At the r2SCAN+rVV10 level, GaInZnTe2S2 in P1, triclinic shows an electron effective mass along a direction 11° from [01−1] of 0.15 m0, an electron effective mass at 22° from the a axis of 0.19 m0 and an effective electron mass at 23° to the ab-plane normal of 0.29 m0.
According to r2SCAN+rVV10, GaS in P-6m2, hexagonal has an electron effective mass in the ab plane of 0.47 m0 and an electron mass parallel to the c-axis of 1.2 m0.
According to r2SCAN+rVV10, KAgLa2Br8 in P2/m has an electron effective mass along a direction 5° from [10−1] of 13 m0 and an electron effective mass me* along the b direction of 18 m0.
At the r2SCAN+rVV10 level, C15H23NO in C2, monoclinic shows an electron effective mass me* along the b direction of 1.9 m0 and an electron effective mass at 4° from the a axis of 15 m0.
At the r²SCAN level, ErCuTe2O6Br in P2_1/c, monoclinic shows an a-axis electron effective mass of 25 m0.
According to r2SCAN+rVV10, C11H6ClN4O3Re in P-1, triclinic has an electron effective mass along a direction 19° from [110] of 2.1 m0, an electron effective mass along a direction 19° from [1−10] of 6.8 m0 and an out-of-plane (⊥ ab) electron effective mass m* of 38 m0.
At the r2SCAN+rVV10 level, PbAg4Cl6 in Cm, monoclinic shows an electron effective mass me* along the b direction of 0.32 m0, an electron effective mass at 3° from the a axis of 0.33 m0 and an effective electron mass at 3° to the ab-plane normal of 0.86 m0.
At the r2SCAN+rVV10 level, RbMgPuCl6 in P-31c shows an electron effective mass in the ab plane of 43 m0.
At the r²SCAN level, AsP2BrO8 in C2/m, monoclinic shows an electron effective mass along a direction 4° from [101] of 0.31 m0, an electron effective mass me* along the b direction of 0.56 m0 and an effective mass of electrons in the [10−1] direction of 15 m0.
According to r²SCAN, ordered Sr0.5Ca1.5Ge in Pmc2_1, orthorhombic has an a-axis electron effective mass of 0.13 m0, an electron effective mass me* along the b direction of 0.64 m0 and an electron mass parallel to the c-axis of 0.70 m0.
At the r2SCAN+U level, Mn2Cm3Sb3O14 in R-3m, rhombohedral shows an electron effective mass in the ab plane of 0.35 m0 and an electron mass parallel to the c-axis of 0.38 m0.
According to r2SCAN+rVV10, YKTe2 in R-3m, rhombohedral has an electron effective mass in the ab plane of 0.43 m0 and an electron mass parallel to the c-axis of 0.75 m0.
At the r2SCAN+U level, Ni2Rb2PoO6 in C2/m, monoclinic shows a conduction-band effective mass along the bc-plane normal of 0.69 m0, an electron effective mass me* along the b direction of 0.69 m0 and an electron mass parallel to the c-axis of 0.95 m0.
According to r²SCAN, HgAg2SiS4 in I-42m, tetragonal has an electron effective mass in the ab plane of 0.18 m0 and an electron mass parallel to the c-axis of 0.30 m0.
According to r2SCAN+rVV10, ZnErCsSe3 in Cmcm, orthorhombic has an a-axis electron effective mass of 0.25 m0, an electron mass parallel to the c-axis of 1.3 m0 and an electron effective mass me* along the b direction of 2.2 m0.
According to r²SCAN, Al4Na14O13 in P2_1/c, monoclinic has an electron effective mass me* along the b direction of 0.43 m0, an effective mass of conduction electrons along a direction inclined 4° to the reciprocal lattice vector a* of 0.45 m0 and a conduction-band effective mass at 4° from the c axis of 0.46 m0.